Ga6AlP6Sb [R3m, no. 160] / PET-MAD-S 1.6 (machine-learned potential) / lowest optical-branch frequency at the BZ center (negative for an imaginary mode) 38.20 1/cm